DFT results

[r2SCAN+rVV10] clean Ru(0001) surface, reaction Ru(EtCp)2 → C14H17Ru* + H* (by C-H scission; Ru(EtCp)2 = bis(ethylcyclopentadienyl)ruthenium) at a full inhibitor layer of methoxytrimethylsilane (bound by SiMe3(OMe) → SiC4H11O* + ½ H2; 2.5 per nm²), simulation cell cross-section 1.57 nm² (remark: an unconfirmed saddle): reacting C-H distance at the transition state = 1.41 Å, reacting H-Ru distance at the transition state = 3.44 Å, reacting C-Ru distance at the transition state = 2.25 Å